First-principles data

DFT (r2SCAN) gives Fe2 Ga1 Sb1 (#187) a formation energy of 0.16 eV/atom.
r2SCAN+rVV10 gives Au1 Se4 Sn2 (#166) a formation energy of -0.33 eV/atom.
DFT (r2SCAN) predicts that Au2 Rh3 Zr1 (#160) has a formation energy of -0.30 eV/atom.
DFT (r2SCAN) gives B1 O3 Rb2 Tl1 (#198) a formation energy of -1.84 eV/atom.
DFT (r2SCAN) gives B4 Hf1 Mg1 (#191) a formation energy of -0.60 eV/atom.
DFT (r2SCAN) predicts that Ba4Ag2SiSe (P4/mmm) has a formation energy of -0.75 eV/atom.
DFT (r2SCAN) gives Ag4 O24 Sr15 (#3) a formation energy of -2.11 eV/atom.
DFT (r2SCAN) predicts that Ca1 O5 Pt1 Si1 (#55) has a formation energy of -2.18 eV/atom.
r2SCAN+rVV10 gives K1 Lu1 O2 (#166) a formation energy of -3.07 eV/atom.
DFT (r2SCAN) gives Zr4Nb2C5As (P63/mmc) a formation energy of -0.92 eV/atom.
DFT (r2SCAN) predicts that N12 Na1 Nb6 S6 Ti3 Zr6 (#189) has a formation energy of -1.62 eV/atom.
DFT (r2SCAN) predicts that Cu3 Ir1 (#62) has a formation energy of 0.03 eV/atom.
r2SCAN+rVV10 predicts that Sr3AsCl3 (Pm-3m) has a formation energy of -2.39 eV/atom.
DFT (r2SCAN) gives TiFe3Co8Ge4 (Pm-3m) a formation energy of -0.27 eV/atom.
DFT (r2SCAN) predicts that Cu1 Ga1 O4 Sc1 (#10) has a formation energy of -2.29 eV/atom.
DFT (r2SCAN) predicts that Al1 B12 C6 N10 (#38) has a formation energy of -0.89 eV/atom.